Computed values

Cl-covered Si(001)-2×1, strained by +1.5% in its plane, reaction H2(g) + Cl* → H* + HCl(g) (exchange with a surface group; the two bonds swap partners) at a surface Si atom, 2.44 nm² cell / r2SCAN+rVV10 (remark: not checked against measurements) / barrier height referenced to the adsorbed state: 1.92 eV / apparent activation energy (TS relative to the separated reactants): 1.90 eV / reverse barrier height with respect to the products in their adsorbed state: 1.25 eV
SiO2 (amorphous, surface OH: 4.1 nm⁻²), gain peak (mostly the O-H stretch of weakly hydrogen-bonded OH bonded to Si; the higher in wavenumber of 2 such) in the infrared difference spectrum (after less before, reacting groups only, field normal to the surface, 20 cm-1 line width) of the step O-H* + HfCl4 → O-HfCl3* + HCl, cell covering 1.5 square nanometres / r2SCAN+rVV10 (remark: not checked against measurements; one small patch, and a learned potential made the glass; the product may have lower forms) / IR intensity increase ΔI per cell, as one line of the same peak height: 110 km/mol
the aqueous oxidation of the Si-Si bond of SiH(SiH3)(OH)-SiH3 (a cluster model of silicon) by HO2⁻, 3 further explicit waters, etchant at 1 mol/L, multistep oxidation / DLPNO-CCSD(T)/CBS//B3LYP-D4 plus ωB97M-V/SMD solvation (remark: this method missed its lab check; the change with temperature is unreliable) / per-bond log10 TST rate (rate in s⁻¹) for 1 M etchant at T = 80 °C: 7.7
otherwise H-terminated 4H-SiC(000-1), reaction H(g) + SiH2Cl* → SiH2* + HCl(g) (abstraction by a radical) at a surface C atom, H on an adjacent C atom, 0.98 nm² surface cell / RPBE//r2SCAN+rVV10 (remark: not checked against measurements) / reactant adsorption energy (negative if bound): 0.07 eV / reaction energy from separated reactants to separated products: -0.16 eV / reaction energy ΔE from non-interacting reactants to adsorbed products, desorption not included: -0.11 eV / gaseous product desorption energy: -0.04 eV
gas-phase dissociative electron attachment e⁻ + AlMeF2 → AlF2 + CH3⁻ / B2GP-PLYP-D3(BJ)//ωB97X-D3(BJ) (remark: not checked against measurements) / 0 K thermochemical limit for the reaction: 3.60 eV
interstitial oxygen at the asymmetric 35.4° Σ27 grain boundary (1 -4 1)/(-11 -4 5) in face-centred cubic copper, MLIP stability rank 83/91 (rank 1 most stable), solute coverage 1.23 atoms/nm² / DFT-PBEsol (remark: not checked against measurements) / segregation energy E_seg, referenced to the lowest-energy site in bulk Cu (negative means segregation is favorable): -0.26 eV
gaseous AlMe(vinyl)⁺, singlet, cation of: methyl(vinyl)aluminium / ωB97X-D3(BJ) / zero-point energy correction: 2.127 eV
non-crystalline Al2O3 layer over a non-crystalline InGa3Zn2O8 underlayer, O atom (bonded to 4 Al at 1.87 to 2.25 Å; 2.5 Å into the amorphous Al2O3 from the interface) in a stack / DFT-HSE06 (remark: one small model of the interface) / ground-state intrinsic atomic orbital (IAO) charge on the oxygen atom: -0.86 e
gas-phase dissociative electron attachment e⁻ + 1-C4H8 → C2H5 + C2H3⁻, parent molecule: 1-butene / B2GP-PLYP-D3(BJ)//ωB97X-D3(BJ) (remark: not checked against measurements) / 0 K thermochemical limit for the reaction: 3.57 eV
Ru [P63/mmc], Ti migration by the vacancy mechanism, on Ru's site, paired with a vacancy of Ru / optB86b-vdW on r2SCAN geometries (remark: the same calculation in r2SCAN missed its lab check on differences between solutes) / Q with thermal equilibrium vacancies: 5.04 eV / activation energy for diffusion with a frozen-in vacancy concentration: 2.11 eV
Ru⁻ + NH3 channel in DEA to Ru(NH3) in the gas phase / B2GP-PLYP-D3(BJ)//ωB97X-D3(BJ) (remark: not checked against measurements; a ground state's spin is unsure; an atom's spin-orbit lowering may be too small) / 0 K thermochemical limit for the reaction: -0.47 eV
free-standing (010) slab of polar orthorhombic (Pca21) HfO2 with 2 cation layers, polar along c, each face carrying 2 × 2 F in place of 2 O per 26 Å² / HSE06 on r2SCAN+rVV10 geometries (remark: not checked against measurements) / total energy of the corresponding bulk phase relative to the bulk m-phase (P21/c): 72.4 meV per cation